Compound & Space group & Method & Remark & Result \\
\hline
tetragonal O8 Pb4 Si1 Sn2 & I$\bar{4}$m2, No. 119 & DFT (LDA) & doubtful: it includes the strain energy of another functional's geometry & alloy formation enthalpy from the F$\bar{4}$3m parent compounds Sn$_6$SiO$_8$ and Pb$_6$SiO$_8$ -10.80 meV/atom \\
hexagonal Ir2 Si1 & P$\bar{6}$2m, No. 189 & HISS & - & mean density of states in a window of roughly ±0.2 eV centred on E$_F$ 0.726 states/eV per atom \\